First-principles data

Calculations on a C atom (in CH3; bonded to 3 H, and to Si of the surface) of reacted AlMe2Cl (split into CH3Al (on N), CH3 (on Si) and Cl (on Si)) on clean β-Si3N4(10-10) surface (surface concentration Γ = 0.76 nm⁻²) with r2SCAN ΔSCF on r2SCAN+rVV10 geometries (remark: not checked against measurements; other products may be lower) yield a C 1s CLS (reference: C bonded to 3 H and Al in AlMe2Cl gas) of 0.14 eV, an initial-state part of the C 1s shift (relative to C bonded to 3 H and Al in gaseous AlMe2Cl) of 1.14 eV and a final-state (screening) part of the C 1s shift (relative to C bonded to 3 H and Al in gaseous AlMe2Cl) of -1.00 eV. Calculations on gaseous TaF4(NHtBu) (name: (tert-butylamido)tetrafluorotantalum) with binary-encounter-Bethe (BEB) theory on Hartree-Fock orbitals with an ωB97M-V threshold (remark: not checked against measurements; Hartree-Fock's electronic state may differ from DFT's) yield a maximum total electron-impact ionization cross section of 18.3 Å² and an electron energy at the ionization cross section maximum of 95 eV.